Computed values

Crystal & Functional & Remark & Result \\
\hline
B diffusion along the Σ11 (113)[1-10] symmetric tilt grain boundary in fcc Rh & DFT-r2SCAN & this method missed its lab check & migration barrier of the interstitial B (along [1-10]) 1.92 eV; migration barrier of the interstitial B (along [33-2]) 2.26 eV \\
diffusion of B atoms along the Σ5 (310) symmetric tilt grain boundary ([001] tilt axis) in bcc W & DFT-PBEsol & the same calculation in r2SCAN missed its lab check & migration barrier of the interstitial B (along [001]) 2.80 eV; migration barrier of the interstitial B (along [1-30]) 2.80 eV \\